Al2CoTi [R3m]
functional: DFT (PBE)
calculated VBM–CBM gap: 0.00 eV